Simulation summary

r²SCAN ΔSCF predicts that an In atom (with a share of the trapped electrons; neighbours O at 2.10, 2.17, 2.23 and 2.36 Å; nearest metal In at 2.80 Å; 4.63 Å from the defect) at interstitial H (charge -1; as a hydroxyl; nearest metals Ga at 2.4 Å, In at 2.6 Å, In at 2.8 Å, Ga at 2.8 Å and In at 2.8 Å) in amorphous InGaZnO4 with a low mass density of 5.53 g cm⁻³ (remark: not checked against measurements; a learned potential made the glass; the structure isn't a minimum in HSE06; metals trap two of the electrons, and in HSE06 such forms are almost never as stable as charge +1; includes a lasting rearrangement of the glass; without the cell's charged background, about 0.2 eV higher per unit of positive charge) has a XPS chemical shift ΔEb of the In 3d level relative to its mean in the defect-free film of -0.25 eV.